Computed values

Compound, Space group, System, Functional, Remark, Result
PtPdTe₃S, -, "Cu_Pt in a sheet, 1 out of 4", SCAN+rVV10, doubtful: the cell isn't fully relaxed, work function 4.68 eV
cubic Ba₄As, Pm-3m, -, DFT-LDA, -, energy of formation -0.42 eV per atom
rhombohedral ordered YTe₀.₅S₀.₅, R3m, -, DFT (PBEsol), -, density of states within about 0.2 eV of the Fermi level 0.175 states/eV per atom; mean Fermi velocity 3.302 10⁵ m/s; shear modulus (Hill average) 50.08 GPa; Young's modulus (Hill average) 125.2 GPa; elastic constant C11 133.3 GPa; elastic constant C12 45.43 GPa
rhombohedral ordered GaP₀.₇₅Sb₀.₂₅, R3m, "V_P⁰ (site 2 of 3), calculated in a cell of 32 atoms", DFT (PBEsol), doubtful, net spin moment of the cell 0.484 μB; largest spin moment on one atom 0.046 μB
tetragonal ordered AlP₀.₅Sb₀.₅, I-42d, "(110) facet, thickness t = 4.1 Å", HSE06 hybrid DFT, -, surface energy 0.60 J/m²
rhombohedral LaRhPd₂Al₄, R-3m, "V_La⁰, 32-atom cell, chemical potentials of the pure elements", DFT (PBEsol), -, defect formation energy 3.42 eV
monoclinic AlGa₅Si₆P₆, Cm, -, BEEF-vdW, doubtful, mean electron mass 0.34 electron masses
rhombohedral SrMg₂Rh, R3m, "(11-20) facet, thickness t = 9.2 Å", DFT (PBEsol), -, density of states within about 0.2 eV of the Fermi level 0.563 states/eV per atom
monoclinic Hg₃Zn₄Te₇, Cm, -, r2SCAN+D4, doubtful: it includes the strain energy of another functional's geometry, energy of formation -0.38 eV per atom
orthorhombic Pd₃Ni₄Ge₄, Imm2, "Al_Ge (9-fold site), 1 out of 12", r2SCAN+SOC, -, density of states within about 0.4 eV of the Fermi level 0.423 states/eV per atom
CaZnAsCl, -, "Se_Cl in a sheet, 1 out of 8", HSE06 hybrid DFT, doubtful, net spin moment of the cell 0.000 μB; largest spin moment on one atom 0.000 μB
monoclinic LaYMo₂N₆, Pm, -, TM, doubtful: it includes the strain energy of another functional's geometry, energy of mixing from YMoN3 and LaMoN3 in the P21/m structure 17.30 meV/atom
monoclinic Bi₃SbS₂Te₄, Pm, "atomically thin sheet, thickness 1 layer", rVV10, doubtful, electron affinity 4.70 eV
tetragonal Mg₂PdAu₄Zn, P4/mmm, "Ga_Au, 1 out of 16", r2SCAN meta-GGA, -, lattice constant a 4.145 Å; lattice constant c 7.661 Å; mean distance from the doped site to its 12 nearest neighbours 2.843 Å; change in volume per atom -0.277 %
tetragonal Mo₂NiPd₁₁Zn₂, I4/mmm, -, DFT (PBEsol), -, energy of formation -0.24 eV per atom
Ba2Se3, Cmc21, "(010) surface, 13.2 Å film", r2SCAN meta-GGA, -, calculated smallest direct gap 1.804 eV
trigonal Mg₂PbS₃, P-3m1, "(11-20) facet, thickness t = 5.7 Å", r2SCAN+D3(BJ), -, electron affinity 4.05 eV
trigonal PdCuSn₂, P-3m1, "(11-20) facet, thickness t = 4.1 Å", r2SCAN meta-GGA, -, surface energy 0.92 J/m²
trigonal CsTlTe, P3m1, "(11-20) facet, thickness t = 14.9 Å", DFT (PBEsol), -, calculated band gap 0.85 eV
tetragonal Fe₃Co₃Pt₂Ni₂, P4mm, -, DFT (PBEsol), -, calculated band gap 0.00 eV
TiV5, Cmmm, -, DFT (PBEsol), without LO-TO splitting, top optical phonon 269 cm⁻¹
orthorhombic Ni₂Si, Pmmn, "(010) facet, thickness t = 7.5 Å", r2SCAN meta-GGA, -, density of states within about 0.2 eV of the Fermi level 0.609 states/eV per atom
tetragonal Rh₃CuAl₂, P4/mmm, -, r2SCAN meta-GGA, -, lattice constant a 2.968 Å; lattice constant c 8.875 Å
tetragonal Zn₃GeSb₄, I-42m, "V_Zn⁰ (site 2 of 2), calculated in a cell of 32 atoms", HSE06 hybrid DFT, -, density of states within about 0.4 eV of the Fermi level 0.352 states/eV per atom
Mo4AlS8, I-4m2, "(001) surface, 9.7 Å film", r2SCAN+D3(BJ), doubtful: it includes the strain energy of another functional's geometry, surface energy 0.68 J/m²
monoclinic ordered W₀.₂₅Mo₀.₇₅STe, Cm, "V_S⁰ (site 2 of 4), 24-atom cell, chemical potentials of the pure elements", HSE06 hybrid DFT, doubtful: it includes the strain energy of another functional's geometry, defect formation energy 3.43 eV
hexagonal IrCo₆, P-6m2, -, DFT (PBEsol), -, lattice constant a 2.540 Å; lattice constant c 27.92 Å
NbNi3, Pmmn, "(001) surface, 4.5 Å film", DFT (PBEsol), -, density of states within about 0.2 eV of the Fermi level 0.932 states/eV per atom
Ba2MnAs2O8, P-1, "neutral O vacancy (site 2 of 4), 26-atom cell, from the pure elements", r2SCAN meta-GGA, -, defect formation energy 2.53 eV
tetragonal BaO₂, I4/mmm, "Be_O, 1 out of 32", r2SCAN meta-GGA, -, lattice constant a 3.840 Å; lattice constant c 6.902 Å; mean distance from the doped site to its nearest neighbour 1.396 Å; change in volume per atom 2.244 %
Zr3Ti5Si4, Pm, -, TM, doubtful: it includes the strain energy of another functional's geometry, energy of mixing from Zr2Si and Ti2Si in the I4/mcm structure 45.21 meV/atom
Pd4Si, Fdd2, -, MACE-MPA-0 (machine-learned potential), -, energy of formation -0.42 eV per atom